DFT results

PBEsol gives neutral V_{Sc} in intermetallic Sc2HfPt9 in P4/mmm (relative to the pure elements, supercell of 24 atoms) an E_form of 5.61 eV. r2SCAN predicts that a neutral Al vacancy in TiVAl2 in P4/mmm (36-atom cell, from the pure elements) has an E_form of 3.14 eV. SevenNet-l3i5+D3(BJ) (machine-learned potential) gives a neutral B vacancy (site 3 of 5) in B5SbAs4 in R3m (30-atom cell, from the pure elements) an E_form of 1.29 eV. mBEEF gives neutral Mg_{In} in intermetallic SrMg5In2 in Immm (relative to the pure elements, supercell of 24 atoms) (remark: doubtful: it includes the strain energy of another functional's geometry) an E_form of 1.08 eV. HSE06 gives a neutral Co vacancy (site 4 of 4) in Fe8Co7Ni in I4/mmm (32-atom cell, from the pure elements) (remark: doubtful: it includes the strain energy of another functional's geometry) an E_form of 2.24 eV. BEEF-vdW predicts that neutral Sc_{i} in intermetallic Sc8RuCu2 in P-1 (relative to the pure elements, supercell of 33 atoms) (remark: doubtful: it includes the strain energy of another functional's geometry) has an E_form of 2.56 eV. PBEsol gives neutral C_{i} in intermetallic Y2PdAg in P4/mmm (relative to the pure elements, supercell of 32 atoms) an E_form of 0.24 eV. LDA gives neutral Sn_{Ni} in intermetallic Y5Ni2Sn in Fmmm (relative to the pure elements, supercell of 32 atoms) (remark: doubtful: it includes the strain energy of another functional's geometry) an E_form of -1.54 eV. r2SCAN predicts that a neutral H interstitial in tetragonal GeP in I4mm (32-atom cell, P-rich) has an E_form of 0.96 eV. PBEsol gives neutral S_{Ag} in YAgS2 (yttrium silver sulfide) in P3m1 (relative to the pure elements, supercell of 36 atoms) (remark: doubtful: a label or description may not fit the structure that was computed) an E_form of 1.42 eV. LDA gives neutral V_{Se} (5-fold site) in RbKSe5 (rubidium potassium selenide) in Cm (relative to the pure elements, supercell of 28 atoms) (remark: doubtful: it includes the strain energy of another functional's geometry) an E_form of 0.93 eV. HSE06 gives a neutral N interstitial in La3In3Ga in P-1 (28-atom cell, from the pure elements) (remark: doubtful: it includes the strain energy of another functional's geometry) an E_form of -1.42 eV. SCAN+rVV10 predicts that neutral Sn_{Ni} in intermetallic NiAlSn in F-43m (relative to the pure elements, supercell of 24 atoms) (remark: doubtful: it includes the strain energy of another functional's geometry) has an E_form of 2.57 eV. GAM predicts that neutral V_{Fe} (site 1 of 3) in intermetallic Fe14CoPt in Pm-3m (relative to the pure elements, supercell of 32 atoms) (remark: doubtful: it includes the strain energy of another functional's geometry) has an E_form of 2.72 eV. revTPSS gives neutral Ni_{Co} in NiCo2Te4 (nickel cobalt telluride) in I41/amd (relative to the pure elements, supercell of 28 atoms) (remark: doubtful: it includes the strain energy of another functional's geometry) an E_form of -0.04 eV. PBEsol predicts that neutral Rh_{i} in YRh2As2 (yttrium rhodium arsenide) in P4/nmm (relative to the pure elements, supercell of 30 atoms) has an E_form of 1.92 eV.